First-principles data

PBEsol ΔSCF on r²SCAN+rVV10 geometries predicts that a surface Si atom (bonded to 4 Ni and Si, and to Al of the adsorbate; 0.2 Å above the adsorbate-free surface's top heavy atom) beside intact adsorbed AlCl3 on bare NiSi (010) substrate (Pnma axes, b < a, c) (at a coverage of 0.89/nm²) (remark: its lab check passed, but had no case like this; the thin slab distorts; the surface is metastable, as it has a lower form) has a binding energy of the Si 2p3/2 photoemission line (zero at the Fermi level, calibrated using one measured line) of 99.15 eV and a Si 2p3/2 binding energy shift relative to the substrate peak of -0.61 eV.
r²SCAN+rVV10 gives cation-codoped polar orthorhombic HfO2 containing Sc (3.12% of cation sites) and Nb (3.12% of cation sites) (zero pressure, single Hf30ScNbO64 SQS realization, uniform (no nucleation or domain walls) switching via Pbcm with through-plane O displacement past the cations) (remark: not checked against measurements) a polarisation switching barrier of 164.0 meV per formula unit, an energy of the polarization-reversed state with respect to the starting state, for a fixed dopant arrangement of 0.0 meV per formula unit and a P_s = ΔP/2 along the c axis of 68.3 μC/cm².
optB88-vdW//rev-vdW-DF2 gives the reaction Ti(CH3)2Cp2(g) + 17/2 [AlH(CH3)2]2(g) → Al3Ti(s) + 2 AlCp(g) + 12 Al(CH3)3(g) + 17/2 H2(g) (remark: this method missed its lab check, putting depositions too far uphill) a reaction energy (electronic) of 8.12 eV, a reaction free energy at 200 °C with each gas at 1 bar of -1.66 eV, a reaction free energy at 300 °C with each gas at 1 bar of -3.52 eV and a reaction free energy at 400 °C with each gas at 1 bar of -5.38 eV.
B2GP-PLYP-D3(BJ)//ωB97X-D3(BJ) gives the dipolar dissociation (DD) channel e⁻ + GaH2(OH) → [OH]⁻ + [GaH2]⁺ + e⁻ (gas phase) (remark: not checked against measurements) a thermodynamic threshold energy at 0 K of 9.84 eV.
r²SCAN+rVV10 predicts that a w-AlN(0001) capacitor (V(110) electrodes, shorted, V = 0) (8 cation layers thick, bcc V strained to match the film, abrupt interfaces, single domain) (remark: not checked against measurements) has an algebraically smaller principal strain of the electrode made commensurate with the film (compression negative) of -4.9 % and a maximum principal strain of the electrode matched to the film (tensile positive) of 1.4 %.
ωB97M-V//ωB97X-D3(BJ) predicts that the polar dissociation of an isolated ClOF molecule to ClO⁺ and F⁻ by electron impact (remark: not checked against measurements) has a thermodynamic threshold energy at 0 K of 9.01 eV.
r²SCAN predicts that a free-standing 0.23 nm thick (110) film of Ta (Im-3m) (1 atomic layer) has a N(E_F) of 1.66 states/(eV atom).
r²SCAN on HSE06 geometries gives Al on Si's site next to N on O's site in alpha-quartz SiO2 (P3221) (charge +1, spin 1/2, about C1 symmetry, nucleus: O with 1 N at 1.34 Å and 1 Si at 1.73 Å, 1.34 Å from the atom with the most spin) a ¹⁷O quadrupolar coupling constant C_Q of -13.2 MHz and an integrated spin magnetization in the atom's Voronoi volume of 0.262 electrons.
HSE gives Mn on Hf's site in HfO2 (Pca21) (remark: this charge state isn't settled) a shortest Mn–O bond length, q = -1 of 1.92 Å, a distance of the Mn atom from the lattice site, charge -1 of 0.24 Å, a shortest Mn–O bond length, q = -2 of 2.07 Å and a distance of the Mn atom from the lattice site, charge -2 of 0.10 Å.
LAK on r²SCAN geometries predicts that a Ga atom (bonded to 4 O; 2.36 Å from the defect) at an O vacancy (charge +2; the missing O was bonded to 2 Ga and 2 Zn; nearest metals Ga at 1.8 Å, Ga at 2.4 Å, Zn at 2.5 Å, Zn at 2.8 Å and Zn at 2.8 Å) in Ga-Zn-O in the amorphous phase (Ga:Zn at. ratio 1:1) (remark: such values missed their lab check; a learned potential made the glass; includes a lasting rearrangement of the glass) has a ⁷¹Ga QCC (C_Q) of -13.9 MHz.
HSE06 ΔSCF on r²SCAN geometries predicts that an O atom (of a hydroxyl; neighbours Ga at 1.93 Å (which has 5 O), In at 2.33 Å (4 O); H at 0.975 Å; 0.98 Å from the defect) at interstitial H (charge -1; as a hydroxyl; nearest metals Ga at 2.5 Å, Ga at 2.6 Å, Zn at 2.6 Å, In at 2.8 Å and Ga at 2.8 Å) in amorphous multicomponent oxide with In, Ga and Zn cations in a mole ratio of 1:2:1 (remark: a learned potential made the glass; it may ionize in a larger cell; metals trap two of the electrons, and in HSE06 such forms are almost never as stable as charge +1; without the cell's charged background, about 0.2 eV higher per unit of positive charge) has an O 1s core-level binding energy shift relative to the O average in the defect-free film of -0.14 eV.
r²SCAN gives a Zn atom (bonded to 5 O; to 4 O without the defect; 3.65 Å from the defect) at an O vacancy holding two H (charge 0; as two H on metals; the missing O was bonded to 2 Ga and 1 Zn; nearest metals Zn at 1.9 Å, Ga at 1.9 Å, Ga at 2.1 Å, Ga at 3.0 Å and Ga at 3.1 Å) in amorphous multicomponent oxide with In, Ga and Zn cations in a mole ratio of 1:1:4 (remark: such values missed their lab check; a learned potential made the glass; includes a lasting rearrangement of the glass; the sign means little, as η is near 1) a ⁶⁷Zn quadrupolar coupling constant C_Q of -11.9 MHz and an electric field gradient asymmetry parameter of 0.99.
r²SCAN+rVV10//rev-vdW-DF2 predicts that the reaction C2H6* → 2 CH3* on Al/Rh-terminated RhAl(110) (remark: the same calculation in rev-vdW-DF2 missed its lab check) has an activation barrier relative to the adsorbed reactant of 2.46 eV and an apparent activation energy relative to the gas-phase reactant of 2.15 eV.
RPBE//r²SCAN+rVV10 predicts that the etch step (*Si)3SiF + H2O(g) → (*Si)2SiF(OH) + *SiH (H2O breaking the Si-Si back bond) on Si(111) with one H on each top Si atom (A = 1.15 nm² per surface cell) (remark: r2SCAN+rVV10 missed its lab check on barriers) has an activation energy E_a, referenced to the adsorbed state of 1.99 eV, an E_TS − E_separated reactants of 1.99 eV and a transition-state energy relative to the final state, E_TS − E_FS of 1.59 eV.
rev-vdW-DF2//r²SCAN+rVV10 predicts that the reaction N-H* + SiHCl3 → N-SiHCl2* + HCl on amorphous Si2N2O surface model with NH2, OH and NH groups at respective areal densities of 1.7, 3.4 and 3.4 nm⁻² (slab cell with a surface area of 1.18 nm²) (remark: r2SCAN+rVV10 missed its lab check on barriers; its edge-sharing tetrahedra may be unusually reactive; one patch of a glass that a learned potential made; the slab has a lower form) has an energy of the transition state with respect to the separated reactants of 0.04 eV.
r²SCAN+rVV10 predicts that polar orthorhombic (Pca21) Hf0.5Zr0.5O2 with Al on 6.25% of the cation sites and compensating vacancies on 1.56% of the O sites ((111) film at 0% biaxial strain, one quasi-random Hf15Zr15Al2O63 cell, uniform polarization reversal through the tetragonal structure) (remark: the tetragonal structure is distorted) has a mean anion displacement between the two polarization states, relative to the cations of 0.461 Å and an average dynamical charge per anion along the switching path of -1.95 e.
ωB97M-V//ωB97X-D3(BJ) gives the gas-phase dissociative electron attachment e⁻ + nPrCHO → CH3CH2CHCHO + H⁻ (parent molecule: butanal) (remark: not checked against measurements) a thermodynamic threshold energy at 0 K of 3.02 eV.
transition-state theory on CCSD(T)//PBE0-D3(BJ) gives the gas-phase reaction Ru(allyl)2(CO)2 + H2 → Ru(allyl)H(CO)2 + propene (remark: not checked against measurements; oxidative addition wasn't searched) a log10 of the effective first-order rate constant in s⁻¹ for 100 Pa of coreactant at 200 °C of -8.3, a log10 of the effective first-order rate constant in s⁻¹ for 100 Pa of coreactant at 300 °C of -6.1 and a log10 of the effective first-order rate constant in s⁻¹ for 100 Pa of coreactant at 400 °C of -4.5.
B2GP-PLYP-D3(BJ)//ωB97X-D3(BJ) gives gaseous IrBr3 (name: iridium tribromide) a singlet energy relative to the triplet (without ZPE) of 0.13 eV and an E_elec(S = 2) − E_elec(S = 1) of 0.36 eV.
PW6B95-D3(BJ)//ωB97X-D3(BJ) predicts that the reactant-complex minimum on the gas-phase potential energy surface for Si(OCH3)3(CH2CH2CH3) + Si(O)(OSiH3)3 → Si(OCH3)3(CH2CH2CH2) + Si(OH)(OSiH3)3 (doublet; second reactant: a molecular model of a non-bridging oxygen, which is an Si-O radical; surface modeled: silica) (remark: not checked against measurements) has an enthalpy change from the free reactants at 298 K of -44.6 kJ mol⁻¹.
scalar-relativistic ωB97M-V predicts that an isolated pair of neutral V and Cu atoms (lowest electronic state found, relative to the separate atoms) (remark: not checked against measurements) has a pair interaction energy at an interatomic distance of 0.5 Å of 1131.9 eV, a pair interaction energy at an interatomic distance of 0.6 Å of 585.2 eV, a pair interaction energy at an interatomic distance of 0.7 Å of 326.3 eV, a pair interaction energy at an interatomic distance of 0.8 Å of 193.6 eV, a pair interaction energy at an interatomic distance of 0.9 Å of 118.5 eV and a pair interaction energy at an interatomic distance of 1 Å of 72.99 eV.
LAK gives D022 Al3Hf (I4/mmm, #139) (Strukturbericht D0_22) (remark: not checked against measurements) a Fermi surface area (both spin channels included) of 20.2 Å⁻², an average Fermi velocity of 8.16 ×10⁵ m/s and a N(E_F) of 0.278 states/(eV atom).
ωB97X-D3(BJ) gives the gas-phase addition MoO2Cl2 + NH3 → Mo(NH2O)(OH)Cl2 an interatomic distance of the former H–N bond in the product of 3.88 Å, a residual H···N Mayer bond order in the product after cleavage of that bond of 0.00, a r(H–O) for the bond formed in the product of 0.97 Å, a Mayer bond order of the new H-O bond in the product of 0.93, a r(N–O) for the bond formed in the product of 1.41 Å and a Mayer bond order of the new N-O bond in the product of 0.95.
r²SCAN gives wurtzite-structure GaN containing 8.33 at.% magnesium and 8.33 at.% titanium relative to total cations ((0001) growth plane, 0% biaxial strain, disorder represented by a single quasi-random Ga40Mg4Ti4N48 supercell) (remark: not checked against measurements) a lattice parameter a of 3.211 Å and a c-axis lattice parameter of 5.184 Å.